At the r²SCAN+rVV10 level, the reaction Mg-O-H* + SiMe3(NMe2) → Mg-O-SiMe3* + HNMe2 (next cycle's ligand exchange; following O-H* + MgCp2 → O-Mg(C5H5)* + CpH and then O-Mg(C5H5)* + H2O → O-Mg(OH)* + CpH; the grafted Mg is bonded to two O and one OH of the surface) on α-cristobalite SiO2(101) with 4.9 single silanols per nm² (1.63 nm² cell) (remark: the reference surface relaxed to a lower form; the saddle covers only part of the step; the starting fragment isn't quite the equation's) shows a TS bond length of the new H-N bond of 1.02 angstrom, a TS bond length of the new Si-O bond of 1.85 angstrom, a saddle-point distance R(O···H) of the bond broken in the reaction of 2.26 angstrom and a saddle-point distance R(Si···N) of the bond broken in the reaction of 2.08 angstrom.
According to r²SCAN+rVV10, the reaction O-H* + Co(iPr-amd)2 → O-Co(iPr-amd)* + HiPr-amd (first ligand exchange; iPr-amd = N,N'-diisopropylacetamidinato) on hydroxylated alpha-Al₂O₃ (0001) surface with 15.3 bridging OH groups per square nanometre (1.37 nm² cell) (remark: crowded by its periodic images) has a d(H–N) at the TS (bond formed) of 1.34 angstrom, a d(Co–O) at the TS (bond formed) of 2.18 angstrom, a R(O-H) in the transition-state geometry, bond broken of 1.21 angstrom, a R(Co-N) in the transition-state geometry, shorter of the two bonds broken of 2.01 angstrom, a transition-state interatomic distance of the Co–N bond broken in the reaction, larger of two values of 2.87 angstrom and a lower bound on the magnitude of the imaginary frequency at the transition state of 991 cm⁻¹.